First-principles data

Within HSE, a slab model of the (001) surface of Ir₂In₅ (about 11 Å thick, with La for the outermost In) is found to have a density of states within about 0.2 eV of the Fermi level of 0.274 states/eV per atom.

Within r²SCAN, the (0 0 1) Nb₆Mo₅Cu surface in #71 (6.7 Å film) is found to have a density of states within about 0.2 eV of the Fermi level of 1.064 states/eV per atom.

Within HSE06+D3(BJ), a free-standing 2D crystal of TiTe in #129 (2 layers) is found to have a density of states within about 0.2 eV of the Fermi level of 0.514 states/eV per atom.

Within GGA-PBEsol, a (100) film of MoIr8 (about 8 Å thick ({110} on the underlying cubic axes), with Pt for the outermost Ir) is found to have a density of states within about 0.2 eV of the Fermi level of 1.123 states/eV per atom.

Within GGA-PBEsol, the (100) surface of SrPtAl2Si in I4mm (10.5 Å film) (remark: doubtful) is found to have a density of states within about 0.2 eV of the Fermi level of 0.397 states/eV per atom.

Within HSE, the (1 0 0) Zr₂AuAg surface in #139 (10.6 Å film) is found to have a density of states within about 0.2 eV of the Fermi level of 0.927 states/eV per atom.

Within GGA-PBEsol, the (1 0 0) Pt₄ZnAl₃ surface in #139 (4.0 Å film) (remark: doubtful) is found to have a density of states within about 0.2 eV of the Fermi level of 0.492 states/eV per atom.

A slab model of the (001) surface of TaNb₂ (about 10 Å thick, with Hf for the outermost Nb) was studied in r²SCAN (remark: doubtful), where its density of states within about 0.2 eV of the Fermi level equals 1.221 states/eV per atom.

the (11-20) Ni₂Cu₂Al₃ surface in #160 (4.0 Å film) was studied in HSE, where its density of states within about 0.2 eV of the Fermi level equals 0.394 states/eV per atom.

the (10-11) WPd₄ surface in #166 (4.8 Å film) was studied in r²SCAN, where its density of states within about 0.2 eV of the Fermi level equals 1.198 states/eV per atom.

The (010) surface of ScTiGe4 in Amm2 (5.6 Å film) was studied in HSE, where its density of states within about 0.2 eV of the Fermi level equals 0.504 states/eV per atom.

the (1 0 1) Ca₄AuZn surface in #123 (10.5 Å film) was studied in rev-vdW-DF2, where its density of states within about 0.2 eV of the Fermi level equals 1.022 states/eV per atom.

The (110) surface of MgYPt2 in Fm-3m (4.7 Å film) was studied in HSE, where its density of states within about 0.2 eV of the Fermi level equals 0.342 states/eV per atom.

Within BEEF-vdW, the (1 1 0) Ca₂PtPd surface in #225 (9.7 Å film) (remark: doubtful) is found to have a density of states within about 0.2 eV of the Fermi level of 0.351 states/eV per atom.

Within MS-PBEl, NiAs-type CoS in #194 is found to have a density of states within about 0.2 eV of the Fermi level of 0.489 states/eV per atom and a mean Fermi velocity of 4.148 10⁵ m/s.

Within HSE, the (1 0 0) TaNbMo₂ surface in #35 (9.5 Å film) is found to have a density of states within about 0.2 eV of the Fermi level of 0.763 states/eV per atom.

Within HSE, a slab model of the (100) surface of HfZrCoAs (about 10 Å thick (on the ordered crystal's own axes), with P for the outermost As) is found to have a density of states within about 0.2 eV of the Fermi level of 0.401 states/eV per atom, a spin polarisation near the Fermi level of 25.58 % and a largest spin moment on one atom of 1.585 μB.

Within r2SCAN+rVV10, the (0 1 0) NbCoB₂ surface in #62 (6.3 Å film) is found to have a density of states within about 0.2 eV of the Fermi level of 0.552 states/eV per atom.

the (1 0 0) TiRhPtAu surface in #119 (5.9 Å film) was studied in r²SCAN, where its density of states within about 0.2 eV of the Fermi level equals 0.805 states/eV per atom.

the (10-11) Ta₆Zn₇ surface in #166 (4.3 Å film) was studied in HISS, where its density of states within about 0.2 eV of the Fermi level equals 0.669 states/eV per atom.

Within rVV10, NbSn₂S₆ in #12 is found to have a density of states within about 0.2 eV of the Fermi level of 0.271 states/eV per atom, a shear modulus (Hill average) of 20.99 GPa, a Young's modulus (Hill average) of 53.02 GPa and a Poisson's ratio (Hill average) of 0.263.

Within r²SCAN, the (0 1 0) Y₂PdGe surface in #38 (11.6 Å film) is found to have a density of states within about 0.2 eV of the Fermi level of 0.649 states/eV per atom.

SrMgAg₂In₂ in #164 was studied in WC, where its density of states within about 0.2 eV of the Fermi level equals 0.420 states/eV per atom.

A slab model of the (110) surface of HfAl (about 12 Å thick, with Zr for the outermost Hf) was studied in GGA-PBEsol, where its density of states within about 0.2 eV of the Fermi level equals 0.916 states/eV per atom.